polar orthorhombic (Pca21) Hf0.5Zr0.5O2 with Ce on 6.25% of the cation sites, (111) film at 0% biaxial strain, one quasi-random Hf15Zr15Ce2O64 cell, lowest unconstrained path found for polarization reversal in 32 formula units by r2SCAN+rVV10 => volume per cation site (at the transition state) 34.03 Å³, computed band gap (at the transition state) 2.56 eV
parallel bilayer of MoS2 with its upper layer shifted 1/6 of the cell's long diagonal from AbA AbA stacking, at -1% biaxial strain, sites lettered from the bottom, anions in capitals, AbA BcB is at 1/3 by r2SCAN+rVV10 (remark: not checked against measurements) => energy relative to AbA BcB stacking 41.46 meV per unit cell, interlayer spacing between the facing atomic planes 3.462 Å, electrostatic potential step (vacuum above minus below) -8.7 mV
ScCl adsorbed on the (010) surface of ScSi with mixed Sc/Si termination (lattice parameters c < a < b) by rev-vdW-DF2 (remark: this method missed its lab check; the program warned about an electronic state) => formation energy (against Sc(s), HCl(g) and H2(g)) -1.76 eV
SiO2 on Si(110), Si atom (bonded to 3 Si at 2.35 to 2.41 Å; 3.5 Å from the defect's centre; 8.4 Å into the Si from the interface) at a Si vacancy (charge -2; 6.7 Å into the Si from the interface) in a stack by PBEsol ΔSCF on HSE06 geometries (remark: atoms' shifts narrowly missed their lab check; one small model of the interface; the frozen core made Si's shifts 12% too large in test molecules) => core-level Si 2p binding-energy shift (relative to the mean line inside the Si without the defect) -0.84 eV, initial-state part of the Si 2p shift (relative to the mean line inside the Si without the defect) -0.68 eV, final-state (screening) part of the Si 2p shift (relative to the mean line inside the Si without the defect) -0.16 eV
polar orthorhombic Pca2₁ ZrO2 with La on an Zr site paired with a vacant O site at the 180° domain wall on (010), with the tetragonal pattern kept and the polar layers in register, charge +1, defect at (0, 0, 0) and (-0.25, -0.25, -0.25) of the non-polar parent's cell, 3-fold O site, one defect per 54 Å² of wall, wall moving with oxygen staying in its cation tetrahedron by r2SCAN on r2SCAN+rVV10 geometries (remark: not checked against measurements) => barrier for the same area of wall without the defect 0.056 eV
a 3-atom Mo cluster on bare monoclinic HfO2(-111), lowest form found, unreacted with the surface by DFT-PBEsol (remark: the same calculation in r2SCAN+rVV10 missed its lab check; a much lower form may have been missed; the flat form isn't level) => energy per atom relative to the bulk metal 2.93 eV, binding energy per atom against free atoms (positive if bound) 4.19 eV
2×1-reconstructed clean Si(001), reaction SiH3Cl(g) → SiH2Cl* + H* (dissociative adsorption) at neighbouring atoms of two dimers in one row (bare Si and bare Si), 2.36 nm² cell by r2SCAN+rVV10 => Si-Si distance at the transition state (a bond that the reaction forms) 2.93 Å, H-Si distance at the transition state (a bond that the reaction forms) 1.82 Å, Si-H distance at the transition state (a bond that the reaction breaks) 1.63 Å, lower bound on the transition state's imaginary frequency 152 cm-1
peroxo species hosting self-trapped holes (charge state +2) in amorphous In-Ga-Zn-O (cation composition 1:2:1), on atoms within a few Å of an O site at the top of the valence band, originally bonded to Ga at 1.92 Å, Zn at 1.92 Å, Zn at 1.95 Å, In at 2.41 Å, Fermi level at the conduction band minimum, against the perfect film by DD-PBE0 (remark: a learned potential made the glass; not checked against measurements, and a related check on crystals missed; one site in one model) => formation energy (charge +2) 3.63 eV
reaction Ta((CH3)3CNH)(NH2)* + H* → Ta(NH2)* + (CH3)3CNH2* on N-terminated ε-TaN(10-11) by harmonic transition-state theory on rev-vdW-DF2 (remark: this method missed its lab check on barriers) => log10 of the forward rate constant in s⁻¹ (200 °C, per site at unit coverages) -9.5, log10 of the forward rate constant in s⁻¹ (300 °C, per site at unit coverages) -5.4, log10 of the forward rate constant in s⁻¹ (400 °C, per site at unit coverages) -2.5, log10 of the backward rate constant in s⁻¹ (300 °C, per site at unit coverages) 5.0
zinc-blende GaAs [F-43m], Fe on Ga's site, neutral, 5 unpaired electrons, 1e20 defects/cm³ by r2SCAN + T-matrix and Boltzmann transport (remark: this method missed its lab check; leaves out scattering by the defect's spin or reorientation; the change in the bonds probably reaches beyond the atoms calculated) => reduction of the lattice thermal conductivity at 300 K 15 %, added thermal resistivity at 300 K 4.3 m K/kW
O adatoms on the Si-terminated (011) surface of IrSi (axes b < a < c), 1.57 nm² cell by RPBE//rev-vdW-DF2 (remark: not checked against measurements; the surface itself rearranges; lies above a mixture of thinner and denser layers in rev-vdW-DF2) => mean formation energy per adsorbate (5.1 per nm², against O2(g)) -2.05 eV
adlayer of HfCp on Hf/N-terminated HfN(100), 1.03 nm² cell by rev-vdW-DF2 => work function (1.0 per nm²) 3.46 eV, mean Bader charge per adsorbate (1.0 per nm²) 0.23 e, work function (3.9 per nm²) 3.34 eV, mean Bader charge per adsorbate (3.9 per nm²) 0.14 e
a-SiN:H with 20 at.% H (Si44N62H26 model), one HF molecule, at one cell's bottleneck, in a ring of 9 Si and 9 N atoms, centred 1.58 Å from the nearest atom of the undisturbed glass, closest contact H to N 1.40 Å by rev-vdW-DF2 on r2SCAN+rVV10 geometries (remark: not checked against measurements; the glass is a bond-switching model; for the intact gas, which may also react with the glass) => barrier to permeation (highest point of the easiest path through the glass, relative to the free gas) 0.07 eV, barrier to diffusion (highest point of the easiest path through the glass, relative to the lowest site) 0.72 eV
the aqueous oxidation of the Ge-Si bond of GeH-Si at a corner of a ten-atom cage cut from silicon and capped with H, as on a (111) face, with Si elsewhere (a cluster model of SiGe) by HO2⁻, 3 further explicit waters, etchant at 1 mol/L, multistep oxidation by ωB97M-V/C-PCM//B3LYP-D4 (remark: this method missed its lab check; the change with temperature is unreliable; ωB97M-V's barriers for Ge and SiGe are far above those from measured etch rates) => log10 of the Eyring rate per bond in s⁻¹ (80 °C, 1 mol/L of etchant) 4.1
electron-impact fragmentation of Rh(CO)2(NO) gas into the anion Rh(CO)(NO)⁻ and the cation CO⁺ by B2GP-PLYP-D3(BJ)//ωB97X-D3(BJ) (remark: not checked against measurements) => thermochemical threshold energy at 0 K 14.64 eV
dissociation step *CHCHC(CHC)CHC → *CCHCCHC + *C2H2 on the (111) facet of Ni by harmonic transition-state theory on optB88-vdW//rev-vdW-DF2 (remark: the same calculation in rev-vdW-DF2 missed its lab check on barriers) => log10 of the forward rate constant in s⁻¹ (200 °C) 3.7, log10 of the forward rate constant in s⁻¹ (300 °C) 5.4, log10 of the forward rate constant in s⁻¹ (400 °C) 6.6, log10 of the backward rate constant in s⁻¹ (300 °C, per site at unit coverages) 4.1
gaseous HfI(NMe2)3, name: tris(dimethylamido)iodohafnium by ωB97M-V without VV10//ωB97X-D3(BJ) => dipole moment 3.45 D
α-quartz SiO2, Ge-As pair (Ge_Si–As_Si), charge 0, spin 1/2, about C1 symmetry, nucleus: Ge with 4 O at 1.71 to 1.75 Å, part of the defect, 3.0 Å from the atom with the most spin by DD-PBE0 on HSE06 geometries (remark: this charge is never the stable one; the isotropic part lacks core polarization) => isotropic ⁷³Ge hyperfine coupling a 10.5 MHz, axial ⁷³Ge hyperfine coupling b (A∥ = a + 2b) 0.41 MHz
non-crystalline In-Zn oxide of metal composition In:Zn = 1:1, O atom (of a hydroxyl; neighbours Zn at 1.98 Å (which has 5 O), In at 2.24 Å (5 O); H at 0.999 Å; 1.0 Å from the defect) at interstitial H (charge -1; as a hydroxyl; nearest metals Zn at 2.4 Å, Zn at 2.4 Å, Zn at 2.5 Å, In at 2.7 Å and In at 3.0 Å) by r2SCAN ΔSCF (remark: a learned potential made the glass; it may ionize in a larger cell; metals trap two of the electrons, and in HSE06 such forms are almost never as stable as charge +1; without the cell's charged background, about 0.2 eV higher per unit of positive charge) => core-level O 1s binding-energy shift (relative to its element's mean in the defect-free film) 0.10 eV
25 cat% Zr-doped t-HfO2 (P42/nmc) with dopants filling, one after another, neighboring cation layers normal to the polar-phase a axis, stress-free, Hf24Zr8O64 cell by r2SCAN+rVV10 (remark: this method missed its lab check; functionals disagree widely) => mean static permittivity (at fixed strain) 72.9, lowest principal static permittivity (at fixed strain) 17.1, middle principal static permittivity (at fixed strain) 99.1, highest principal static permittivity (at fixed strain) 102.5
amorphous Si3N4 with 4.3 NH2 and 4.3 NH per nm², reaction [C4H7O2]* + Ru(tmm)(CO)3 → [C4H7O2]Ru(tmm)(CO)2* + CO (Ru(tmm)(CO)3 = tricarbonyl(trimethylenemethane)ruthenium) at a full inhibitor layer of butanoic acid (bound by nPrCOOH + NH2* → C4H7O2* + NH3; 4.3 per nm²), less one molecule per cell,, 1.16 nm² cell, gas at 10 Pa by transition-state theory on rev-vdW-DF2//r2SCAN+rVV10 (remark: not checked against measurements; an unconfirmed saddle; its edge-sharing tetrahedra may be unusually reactive; one patch of a glass that a learned potential made; the slab has a lower form; with estimated vibrations) => Arrhenius activation energy of the reaction from the adsorbed state (250 °C) 2.18 eV, log10 of the rate constant of the reaction from the adsorbed state in s⁻¹ (250 °C) -7.6, log10 of the reverse rate constant in s⁻¹ (250 °C) 10.0, log10 of the reaction probability per collision (250 °C) -21.0
amorphous MoO3 with 4.1 OH/nm² (model of the native oxide on Mo), reaction O-H* + HfCp(NMe2)3 → O-Hf(C5H5)(NMe2)2* + HNMe2 (HfCp(NMe2)3 = (cyclopentadienyl)tris(dimethylamido)hafnium), 1.46 nm² cell by r2SCAN+rVV10 (remark: one patch of a glass that a learned potential made) => length of the new Hf-O bond in the product 2.06 Å
beta-ZrSi [Cmcm] by PBEsol + Boltzmann transport (remark: the same calculation in r2SCAN missed its lab check) => electron mean free path at 295 K, as ρλ over the phonon-limited resistivity (along a) 19.6 nm, electron mean free path at 295 K, as ρλ over the phonon-limited resistivity (along b) 18.0 nm, electron mean free path at 295 K, as ρλ over the phonon-limited resistivity (along c) 20.4 nm, current-weighted electron mean free path at 295 K (along a) 21.8 nm, current-weighted electron mean free path at 295 K (along b) 19.2 nm, current-weighted electron mean free path at 295 K (along c) 22.0 nm
2H-WSe2 [P63/mmc], Bi on W's site by DD-RSH-CAM (remark: spin-orbit coupling matters here, and is left out; a lower state may be missing; a charge may not be stable; this method missed its lab check) => transition level above valence band (+1/0) 0.04 eV, transition level below conduction band (+1/0) 1.47 eV